With r2SCAN+rVV10, we obtain for the band of the Zr-O stretch of O bonded to Hf and Zr (mixed with the Hf-O stretch of O bonded to Hf and Zr; one mode per cell) at the reacting site after the step Hf-O-H* + ZrCl4 → Hf-O-ZrCl3* + HCl (earlier: HfCl4 binds at O-H and loses Cl as HCl, then H2O replaces the grafted group's Cl with OH, releasing HCl (three times)) on SiO₂(101) (α-cristobalite, 4.9 single silanols/nm²) (1.6 nm² cell) (remark: the product may have lower forms) a mean bond distance of the stretching bonds of 1.948 Å and an interatomic force constant along the bond axis, from the Cartesian Hessian of 16.5 eV/Å².